1. zinc-blende GaAs, pair made of a vacant gallium site and silicon on the arsenic site, charge -1, spin 1/2, about Cs symmetry, nucleus: As with 3 Ga at 2.42 to 2.46 Å, 3.74 Å from the atom with the most spin, mean of 2 alike: DD-PBE0 on HSE06 geometries (remark: this charge is never the stable one; the isotropic part lacks core polarization) isotropic ⁷⁵As hyperfine coupling a 91.8 MHz, axial ⁷⁵As hyperfine coupling b (A∥ = a + 2b) 11.0 MHz